crystal & system & theory & remark & energy of the transition state with respect to the separated reactants [eV] & activation barrier from the adsorbed state [eV] & E(adsorbed products) − E(separated reactants) [eV] & overall energy change of reaction from isolated reactants to isolated products [eV] \\
\hline
a-SiO$_2$ with an OH site density of 4.1 sites/nm² & reaction O-H* + Ru(EtCp)2 → O-Ru(EtCp)* + EtCpH (Ru(EtCp)2 = bis(ethylcyclopentadienyl)ruthenium) at a full inhibitor layer of dichlorodimethylsilane (bound by SiMe2Cl2 + H* → SiC2H6Cl* + HCl; 2.8 per nm²), less one molecule per cell,, 1.45 nm² cell & ωB97M-V//r2SCAN+rVV10 & not checked against measurements; one patch of a glass that a learned potential made; the slab has a lower form & 1.76 & 2.75 & 1.06 & 1.89 \\